{"formula": "tetragonal Zr2Rh2Au", "sg": "P4/mbm", "xc": "DFT (r2SCAN)", "mean imaginary dielectric constant ε₂ due to interband transitions at wavelengths of 800 to 2500 nm": 44}
{"formula": "CaAgSn2Te4", "sg": "P2/m", "xc": "r2SCAN+rVV10", "mean imaginary dielectric constant ε₂ due to interband transitions at wavelengths of 800 to 2500 nm": 10}